DFT results

Li3 O6 Sb1 Zn2 (space group C2/m) by r²SCANh → ε_inf 3.44, min ω_opt(Γ) 101 1/cm, top of the phonon spectrum at Γ with the LO–TO correction applied 700 1/cm
Cu1 In1 Mg2 Se4 (space group I-42m), temperature: 600, bands: hse06, carriers: holes, doping: 19 by strained cells' stresses (r²SCAN+rVV10) → longitudinal elastic constant cl (input to AMSET) 82 GPa
In6 Ni4 Y1 (space group P-6m2), spin-orbit: if heavy by isotropic Eliashberg theory in r²SCAN → r2SCAN-based isotropic Migdal–Eliashberg critical temperature corrected for spin-orbit interaction where applicable 0.2 K
Ge1 In1 Pt1 (space group F-43m), (110) surface plane by r2SCAN meta-GGA → electron work function 4.6 eV
Bi5 K6 Zn1 (space group Pmmn) by r²SCAN+rVV10 → mass per unit volume 4.67 g/cm3, formation energy with respect to competing phases -7 meV/atom, cohesive energy 2.13 eV/atom, DOS(EF) 0.21 per eV per atom
Hf3 O12 Sc4 (space group P-1), (2-10) surface plane by r2SCAN meta-GGA → surface formation energy 1.2 J m-2
BaCuScTe3 (space group Cmcm) by r2SCAN meta-GGA → enthalpy of formation -1.4 eV/atom
Cr1 O1 Sc1 Se2 (space group Pnma) by r2SCAN meta-GGA → bulk modulus K 71 GPa